DFT results

* subsurface interstitial N under the Ni/Si-terminated NiSi(010) surface, axes b < a < c, the most weakly bound atom of an adsorbed layer of 5.2 N atoms/nm² (3 per cell), with the others left on the surface, most stable site up to 2.15 Å deep: rev-vdW-DF2 smallest of the three nitrogen vibration frequencies in the rigid-lattice approximation 399 cm⁻¹, intermediate frequency among the three frozen-host vibrational modes of the nitrogen atom 621 cm⁻¹, frozen-host frequency of the hardest of the three vibrational modes of the nitrogen atom 774 cm⁻¹
* Br segregated to the coincidence interface between Mo(001) and TiN(001), 1 solute per 0.79 nm², 8:9 surface unit cell match, twist angle 45°, TiN strain -0.7% and -0.7%: r2SCAN (remark: this method missed its lab check; an idealized interface, with no sites tried inside the TiN) free-surface minus interface segregation energy per solute atom (Rice-Wang, negative = embrittling), with the solute on the TiN fracture surface -2.96 eV, areal change in work of separation caused by the solute (negative if embrittling), solute on the TiN fracture surface -0.60 J/m^2